The recoil ejection of SiF from the surface of H-passivated Si(110) (one H per top-layer Si) after substitution of F for H at 4.8 nm⁻² (SiF group with 3 Si–Si bonds to the solid and its Si at 1.29 Å below the outermost atom, launched as a whole along the outward normal, 1.25 nm² surface cell, T = 0 K) was studied in r²SCAN molecular dynamics (remark: not checked against measurements), where its outward E_kin of SiF after escape (estimate for 9.502 eV recoil) equals 0.24 eV.